First-principles data

DFT (r2SCAN) predicts that La2GaSi3 in #25 has a plasma energy of 4.52 eV, a √⟨v_F²⟩ of 5.77 ×10⁵ m/s, a product of electrical resistivity ρ and carrier mean free path λ of 15.0 ×10⁻¹⁶ Ω m², a lowest free-carrier plasma energy of 3.45 eV, a largest principal value of ωp of 5.42 eV and a ρλ product along the best axis of 11.4 ×10⁻¹⁶ Ω m².